| crystal | symmetry | theory | result |
|---|---|---|---|
| Rh2NbSn | I4/mmm | r2SCAN | principal EFG component V_zz at the Sn site 9.77 ×10²¹ V/m²; Sn quadrupolar asymmetry parameter η_Q 0.00 |
| ordered TlI₀.₂₅Br₀.₇₅ | Cmmm, no. 65 | r²SCAN+rVV10 | principal EFG component V_zz at the I site 1.19 ×10²¹ V/m²; I quadrupolar asymmetry parameter η_Q 0.89; abs(C_Q) for I 19.9 MHz; highest ν_NQR(I) 5.35 MHz |